Computed values

According to SCAN, ordered Sn$_{0.25}$Ge$_{0.25}$Si$_{0.5}$O$_{2}$ in P1, #1 (remark: doubtful: it includes the strain energy of another functional's geometry) has an E$_{mix}$ (ref. GeSiO$_{4}$ and SnSiO$_{4}$, both Cc) of -1.666 meV atom⁻¹.